Simulation summary

## Pb3SnSe4 (No. 139)
HSE06 results
theoretical minimum direct energy gap: 0.192 eV

## In2SSe2 (No. 71), on the lattice of Sc2SSe2
TASK results
theoretical minimum direct energy gap: 1.385 eV

## MgCdZnHgTe4 (No. 25), -2% uniaxial strain along [010]
optB86b-vdW results
theoretical minimum direct energy gap: 0.502 eV

## C4H11NO2Se (Pmn21)
r2SCAN+D3(BJ) results
theoretical minimum direct energy gap: 4.508 eV

## Cs2LiAlH6 (No. 225)
DSH results
theoretical minimum direct energy gap: 4.600 eV
median photon energy of the optical transitions: 9.058 eV

## BaGa4O7 (No. 31)
PBE0 results
theoretical minimum direct energy gap: 5.263 eV
median photon energy of the optical transitions: 12.61 eV

## C6H4ClNO2 (P1), at 6 GPa
HSE06+D3(BJ) results
theoretical minimum direct energy gap: 4.142 eV

## AgAuSnO2 (C2/c)
LAK results
theoretical minimum direct energy gap: 1.302 eV